First-principles data

Rh (Fm3̄m, #225), free-standing (110) slab, 2.29 nm thick,, 17 atomic layers, 300 K, current along [1-10] / PBEsol + non-self-consistent spin-orbit coupling on rescaled r2SCAN geometries (remark: not checked against measurements; functionals differ widely on its moments) / width-normalized ballistic conductance 48.2 G₀/nm / ballistic conductance per unit area 1.64 ×10¹⁵ S/m² / ballistic conductance per unit area relative to bulk 0.720 / conductivity normalised by its bulk value at the same constant τ 0.547